First-principles data

HSE06 hybrid DFT predicts that V_Si in elemental silicon (charge +1, spin 1/2, about D2d symmetry, nucleus: Si with 4 Si at 2.35 to 2.37 Å, 5.96 Å from the atom with the most spin, mean of 8 alike) (remark: the ground state is unsure; may not be the lowest state of this charge; not fully relaxed; not the lowest state that a search found) has a net spin on the atom (in its Voronoi cell) of 0.007 electrons and a net p spin on the atom (in its PAW sphere) of 0.003 electrons.